First-principles data

| compound | symmetry | theory | result |
|---|---|---|---|
| α-ThSi2-type LaGe2 | I41/amd | r2SCAN meta-GGA | imaginary part of the dielectric constant due to interband transitions at 3 eV 12; imaginary part of the dielectric constant due to interband transitions at 5 eV 9.6 |
| AlZn$_{3}$Hf$_{4}$ | Pmm2, no. 25 | r2SCAN meta-GGA | imaginary part of the dielectric constant due to interband transitions at 3 eV 8.9; imaginary part of the dielectric constant due to interband transitions at 5 eV 11 |
| Ga$_{8}$Pt$_{3}$Ca$_{3}$ | C2/m, no. 12 | r2SCAN meta-GGA | imaginary part of the dielectric constant due to interband transitions at 3 eV 12; imaginary part of the dielectric constant due to interband transitions at 5 eV 6.9 |
| Cs2Al2GeSi | P4mm | r2SCAN meta-GGA | imaginary part of the dielectric constant due to interband transitions at 3 eV 17; imaginary part of the dielectric constant due to interband transitions at 5 eV 5.8 |
| AuAg$_{2}$AsSe$_{4}$ | I$\bar{4}$, no. 82 | r2SCAN+rVV10 | imaginary part of the dielectric constant due to interband transitions at 3 eV 11; imaginary part of the dielectric constant due to interband transitions at 5 eV 5.1 |
| Ni$_{5}$Ge | Cmmm, no. 65 | r2SCAN meta-GGA | imaginary part of the dielectric constant due to interband transitions at 0.5 eV 87; imaginary part of the dielectric constant due to interband transitions at 0.75 eV 73; imaginary part of the dielectric constant due to interband transitions at 1 eV 53; imaginary part of the dielectric constant due to interband transitions at 1.25 eV 42; imaginary part of the dielectric constant due to interband transitions at 1.5 eV 31; imaginary part of the dielectric constant due to interband transitions at 2 eV 22 |
| Cd$_{4}$HgLi$_{5}$ | P4/mmm, no. 123 | r2SCAN meta-GGA | imaginary part of the dielectric constant due to interband transitions at 3 eV 3.4; imaginary part of the dielectric constant due to interband transitions at 5 eV 1.3 |
| Al$_{3}$RhSc$_{2}$YSi$_{2}$ | Amm2, no. 38 | r2SCAN meta-GGA | imaginary part of the dielectric constant due to interband transitions at 0.5 eV 23; imaginary part of the dielectric constant due to interband transitions at 0.75 eV 10; imaginary part of the dielectric constant due to interband transitions at 1 eV 19; imaginary part of the dielectric constant due to interband transitions at 1.25 eV 22; imaginary part of the dielectric constant due to interband transitions at 1.5 eV 22; imaginary part of the dielectric constant due to interband transitions at 2 eV 20 |
| PdY$_{2}$As$_{2}$ | P6$_{3}$mc, no. 186 | r2SCAN meta-GGA | imaginary part of the dielectric constant due to interband transitions at 3 eV 12; imaginary part of the dielectric constant due to interband transitions at 5 eV 9.3 |
| PdCsTe | C2/m, no. 12 | r2SCAN+rVV10 | imaginary part of the dielectric constant due to interband transitions at 3 eV 3.4; imaginary part of the dielectric constant due to interband transitions at 5 eV 4.8 |
| Ca3Pd2Ag2 | Cmmm | r2SCAN meta-GGA | imaginary part of the dielectric constant due to interband transitions at 0.5 eV 39; imaginary part of the dielectric constant due to interband transitions at 0.75 eV 17; imaginary part of the dielectric constant due to interband transitions at 1 eV 12; imaginary part of the dielectric constant due to interband transitions at 1.25 eV 10; imaginary part of the dielectric constant due to interband transitions at 1.5 eV 11; imaginary part of the dielectric constant due to interband transitions at 2 eV 8.9 |
| ZnIrNiFe | I$\bar{4}$m2, no. 119 | r2SCAN meta-GGA | imaginary part of the dielectric constant due to interband transitions at 3 eV 16; imaginary part of the dielectric constant due to interband transitions at 5 eV 7.0 |